DFT results

HSE06+BSE gives TlSnF3 (#148) a BSE refractive index at 589 nm of 2.165.

PET-OMat-S (machine-learned potential) predicts that VNb2Mn3 (P4/mmm) has a Hill-averaged shear modulus GH of 88.69 GPa, a Hill Young's modulus EH of 232.9 GPa, an elastic stiffness coefficient c11 of 388.7 GPa, an elastic stiffness coefficient c12 of 110.4 GPa, an elastic stiffness coefficient c13 of 120.2 GPa and an elastic stiffness coefficient c33 of 389.1 GPa.

HSE gives ScTiAu2 (#123) a theoretical energy band gap of 0.00 eV.

HSE predicts that Sn2Si3C4Ge (#156) (remark: without LO-TO splitting) has an ω_max(Γ) of 835 cm^-1.

HSE gives BaCdIn3 (I-4m2) (-1% uniaxial strain along [100]) a V/N of 29.4 A^3/atom.

MACE-MPA-0 (machine-learned potential) predicts that SnSi7C2Ge6 (#44) has an E_form of 0.27 eV/atom.

PET-OMAD-S (machine-learned potential) gives TaNb3P3N (#8) a Hill-averaged shear modulus GH of 118.4 GPa, a Hill Young's modulus EH of 298.7 GPa, a highest Gamma-point phonon wavenumber of the calculated cell of 445.9 cm^-1, a formation energy referenced to the Cm phases of TaNb3P4 and TaNb3N4 of 129.6 meV per atom, a Poisson's ratio νH in the Hill approximation of 0.262 and a polycrystalline longitudinal elastic wave velocity vl of 6.683 km/s.

MACE-MPA-0 (machine-learned potential) predicts that TiNbRu3Ag (#38) has a Hill-averaged shear modulus GH of 84.37 GPa, a Hill Young's modulus EH of 223.2 GPa, a Poisson's ratio νH in the Hill approximation of 0.323, a polycrystalline longitudinal elastic wave velocity vl of 5.694 km/s, a speed of sound (shear waves, polycrystal) of 2.912 km/s and a ΘD (elastic) of 390.8 K.